Simulation summary

Calculations on diffusion of the Ti self-interstitial along the (101) twin boundary in C54 TiSi2 (with a the shortest axis and c the longest) with RPBE (remark: not checked against measurements; a path might leave an antisite behind; may depend on the cell's width) yield a ΔE$_{m}$ ([010]) of 1.09 eV, a minimum migration barrier over directions, relative to the bulk value of -0.07 eV and a migration barrier in the easiest direction minus the bulk's, plus the segregation energy of -0.09 eV.
Calculations on the Al vacancy on Al-terminated L12 Al3Zr(110) (ideal cut, lowest-energy termination) with DFT (r2SCAN) (remark: this method missed its lab check on pure metals' adatoms) yield a migration energy E$_{m}$ for motion along [001] of 0.98 eV, an effective diffusion barrier along [001], formation energy plus migration barrier, stoichiometric crystal at 300 °C of 1.36 eV, a migration energy barrier transverse to [001] of 1.13 eV and an activation energy Q for diffusion transverse to [001], formation plus migration, at exact stoichiometry and 300 °C of 1.51 eV.